According to optB88-vdW//rev-vdW-DF2, the palladium bromide PdBr₂ (space group C2/c, #15) (remark: not checked against measurements; counts from a falsely ferromagnetic state of an element; has imaginary modes) has a Gibbs energy of formation, harmonic approximation, 200 °C, Br₂ pressure 1 bar, from solid Pd of -0.294 eV per atom, a Gibbs energy of formation, harmonic approximation, 300 °C, Br₂ pressure 1 bar, from solid Pd of -0.244 eV per atom and a Gibbs energy of formation, harmonic approximation, 400 °C, Br₂ pressure 1 bar, from solid Pd of -0.194 eV per atom.
At the DD-PBE0 level, low-density a-InGaZnO₄ (5.24 g/cm³) with interstitial F (fluoride site at q = -1, bond lengths F–Zn 2.21 Å, F–In 2.22 and 2.63 Å, Fermi level at the CBM, relative to ½F₂) (remark: a learned potential made the glass; not checked against measurements; one site in one model) shows a defect formation energy, q = -1 of -4.03 eV.